First-principles data

Cu2RhTa (Pmmn), in the TaNiCu2 lattice; r2SCAN; average nearest-neighbor distance 2.542 Å; average distance from the Rh site to its 12 nearest neighbors 2.624 Å
TiNb2GeC4 (P3m1), in the Nb2TiSiC4 lattice; r2SCAN; average nearest-neighbor distance 2.019 Å; average distance from the Ge site to its 4 nearest neighbors 1.999 Å
Sc6O (P-31m), (0001) in-plane biaxial strain of -3.6%, no out-of-plane cell relaxation; r2SCAN; average nearest-neighbor distance 2.211 Å; minimum first-shell distance around O 2.211 Å; longest center-to-vertex distance in the O coordination polyhedron 2.211 Å
Al3B3Sb4As2 (P3m1), (0001) in-plane biaxial strain of -2.4%, no out-of-plane cell relaxation; r2SCAN; average nearest-neighbor distance 2.316 Å; minimum first-shell distance around Al 2.388 Å; longest center-to-vertex distance in the Al coordination polyhedron 2.642 Å
Ga2Au (Pbca), in the AuSn2 lattice; r2SCAN; average nearest-neighbor distance 2.702 Å; average distance from the Ga site to its 4 nearest neighbors 2.815 Å
AuTi4C2As (P-6m2), +4.5% strain along the [11-20] axis, no transverse cell relaxation; r2SCAN; average nearest-neighbor distance 2.291 Å; minimum first-shell distance around C 2.134 Å; longest center-to-vertex distance in the C coordination polyhedron 2.203 Å
hexagonal Sb2Te (P-3m1), +4.5% shear strain between [11-20] and [1-100]; r2SCAN+D3(BJ); average nearest-neighbor distance 2.957 Å; minimum first-shell distance around Te 2.976 Å; longest center-to-vertex distance in the Te coordination polyhedron 3.180 Å
TlSbF6 (R-3), in the TlUF6 lattice; PBEsol; average nearest-neighbor distance 2.046 Å; average distance from the Sb site to its 6 nearest neighbors 1.912 Å